Calculated properties

| compound | case | theory | remark | result |
|---|---|---|---|---|
| amorphous In-Ga-Zn-O (In:Ga:Zn = 2:3:1) | In atom (neighbours O at 2.13, 2.13, 2.15, 2.15, 2.24 and 2.44 Å; nearest metal Zn at 3.02 Å; 4.35 Å from the defect) at an O vacancy holding one H (charge 0; as H on metal; the missing O was bonded to 1 In, 1 Ga and 1 Zn; nearest metals Ga at 1.9 Å, Zn at 2.0 Å, In at 2.1 Å, In at 3.2 Å and In at 3.2 Å) | HSE06 on r2SCAN geometries | a learned potential made the glass; it may ionize in a larger cell; this form is never the stable one in HSE06 | net s spin on the atom (in its PAW sphere) 0.007 electrons; net p spin on the atom (in its PAW sphere) 0.000 electrons; net d spin on the atom (in its PAW sphere) 0.001 electrons |
| amorphous gallium-zinc oxide (1:2 Ga:Zn) | Zn atom (neighbours O at 1.93, 2.06, 2.09 and 2.14 Å; nearest metal Zn at 2.76 Å; 2.09 Å from the defect) at an O vacancy holding one H (charge 0; as H on metal; the missing O was bonded to 2 Ga and 1 Zn; nearest metals Ga at 1.7 Å, Ga at 2.0 Å, Zn at 2.1 Å, Zn at 2.5 Å and Zn at 3.4 Å) | HSE06 on r2SCAN geometries | a learned potential made the glass; this form is never the stable one in HSE06 | net s spin on the atom (in its PAW sphere) 0.025 electrons; net p spin on the atom (in its PAW sphere) 0.033 electrons; net d spin on the atom (in its PAW sphere) 0.015 electrons |
| amorphous InGaZnO4 with a low mass density of 4.75 g cm⁻³ | O atom (neighbours Ga at 1.87 Å (which has 4 O), In at 2.06 Å (3 O), In at 2.18 Å (5 O); 3.45 Å from the defect) at an O vacancy holding one H (charge 0; as H on metal; the missing O was bonded to 2 In and 1 Zn; nearest metals In at 1.6 Å, Zn at 2.4 Å, In at 2.4 Å, Ga at 3.0 Å and In at 3.7 Å) | LAK on r2SCAN geometries | a learned potential made the glass; it may ionize in a larger cell; this form is never the stable one in HSE06 | net s spin on the atom (in its PAW sphere) 0.005 electrons; net p spin on the atom (in its PAW sphere) 0.045 electrons |
| amorphous In-Ga-Zn-O (In:Ga:Zn = 1:3:6) | In atom (neighbours O at 2.06, 2.09, 2.10, 2.15 and 2.28 Å; nearest metal Zn at 2.66 Å; 4.02 Å from the defect) at an O vacancy with one H 2.8 Å away (charge 0; as H on metal; the missing O was bonded to 2 In, 1 Ga and 1 Zn; the metals nearest to the vacant site are In at 1.2 Å, Zn at 1.9 Å, Ga at 2.5 Å, In at 3.2 Å and Zn at 3.4 Å) | LAK on r2SCAN geometries | a learned potential made the glass; it may ionize in a larger cell; this form is never the stable one in HSE06 | net s spin on the atom (in its PAW sphere) 0.004 electrons; net p spin on the atom (in its PAW sphere) 0.001 electrons; net d spin on the atom (in its PAW sphere) 0.001 electrons |
| amorphous gallium-zinc oxide (2:1 Ga:Zn) | Ga atom (neighbours O at 1.88, 1.92, 1.99 and 2.00 Å; nearest metal Ga at 2.91 Å; 1.65 Å from the defect) with the most spin in its sphere at an O vacancy (charge +1; the missing O was bonded to 2 Ga and 1 Zn; nearest metals Ga at 1.6 Å, Zn at 1.8 Å, Ga at 3.1 Å, Zn at 3.3 Å and Ga at 3.5 Å) | LAK on r2SCAN geometries | a learned potential made the glass; this form is never the stable one in HSE06 | net s spin on the atom (in its PAW sphere) 0.113 electrons; net p spin on the atom (in its PAW sphere) 0.079 electrons; net d spin on the atom (in its PAW sphere) 0.006 electrons |
| amorphous gallium-zinc oxide (5:1 Ga:Zn) | Ga atom (neighbours O at 1.82, 1.86 and 1.87 Å; nearest metal Ga at 3.13 Å; 1.76 Å from the defect) with the most spin in its sphere at an O vacancy with one H 2.3 Å away (charge 0; as H on metal; the missing O was bonded to 3 Ga; the metals nearest to the vacant site are Ga at 1.8 Å, Ga at 2.0 Å, Ga at 2.2 Å, Ga at 3.1 Å and Zn at 3.4 Å) | HSE06 on r2SCAN geometries | a learned potential made the glass; this form is never the stable one in HSE06 | net s spin on the atom (in its PAW sphere) 0.104 electrons; net p spin on the atom (in its PAW sphere) 0.122 electrons; net d spin on the atom (in its PAW sphere) 0.008 electrons |